Cd₂Si₂As₃P (C2) was studied in TASK, where its computed excess of the least direct gap over the band gap in TASK equals 0.00 eV.
AgInGeSe₄ (I4̄) was studied in TASK, where its computed excess of the least direct gap over the band gap in TASK equals 0.00 eV.
Within TASK, CsInGe₂I₆ (R3) is found to have a computed excess of the least direct gap over the band gap in TASK of 0.00 eV.
Within TASK, In₂ZrS₅ (P3̄m1) is found to have a computed excess of the least direct gap over the band gap in TASK of 0.49 eV.
La₃Ti₂Ge₄N₁₁ (P4₂bc) was studied in TASK, where its computed excess of the least direct gap over the band gap in TASK equals 0.00 eV.
CaYZnGaAs2O2 (R3m) was studied in TASK, where its computed excess of the least direct gap over the band gap in TASK equals 0.00 eV.
Be₂SiP₂Se (I4̄m2) was studied in TASK, where its computed excess of the least direct gap over the band gap in TASK equals 0.14 eV.
Within TASK, Mg₂TiS₄ (Cmmm) is found to have a computed excess of the least direct gap over the band gap in TASK of 0.00 eV.